{"compound": "Li4PdY", "space_group": "F-43m, no. 216", "method": "r²SCAN", "ΔHf [eV/atom]": -0.1}
{"compound": "MgIr4Zn2Ga", "space_group": "P4/mmm", "method": "r2SCAN+SOC", "cell volume per atom [Å³/atom]": 14}